First-principles data

scandium monosulfide (11-20) (P6<sub>3</sub>/mmc, No. 194), d<sub>slab</sub> = 3.6 Å
functional: DFT-PBEsol
density of states within about 0.4 eV of the Fermi level: 0.638 states/eV per atom

Sn3Ge6Si (Cm)
functional: HSE03
density of states within about 0.4 eV of the Fermi level: 0.020 states/eV per atom

Ru<sub>4</sub>Zn<sub>2</sub>SnGe (P4/mmm, No. 123)
functional: DFT-PBEsol
density of states within about 0.4 eV of the Fermi level: 0.907 states/eV per atom

trigonal RhCoCu2Al6 (P3m1, no. 156), neutral antisite Rh on the Al sublattice (RhAl) (next to 6 Al, 3 Co, 1 Cu and 1 Rh), 30-atom supercell
functional: DFT-HSE06
density of states within about 0.4 eV of the Fermi level: 0.331 states/eV per atom

orthorhombic TiNbW4N6 (Pmm2, no. 25), neutral missing Ti atom (VTi), 48-atom supercell
functional: r²SCAN+SOC
density of states within about 0.4 eV of the Fermi level: 0.349 states/eV per atom

Nb<sub>3</sub>AsTe<sub>3</sub> (P6<sub>3</sub>/m, No. 176), Ge<sub>As</sub>, 1 in every 6 substituted
functional: DFT-HSE06
density of states within about 0.4 eV of the Fermi level: 0.279 states/eV per atom

Ni6SnSe2 (Cm), Bi substituting for Sn, 1 in 4
functional: DFT-HSE06
density of states within about 0.4 eV of the Fermi level: 0.411 states/eV per atom

Ta<sub>16</sub>V<sub>2</sub>N<sub>9</sub> (Cm, No. 8), far configuration
functional: DFT-PBEsol
density of states within about 0.4 eV of the Fermi level: 0.412 states/eV per atom
interaction energy of the pair (negative for attraction): -0.050 eV